DFT results

r²SCAN+U run on Co₂F₅ in #2 finished: effective mass of electrons at an angle of 13° to the crystallographic a axis = 7.8 m₀, conduction-band effective mass at 6° from the normal to the (001) plane = 19 m₀, electron effective mass m_e* (12° off the b-axis) = 35 m₀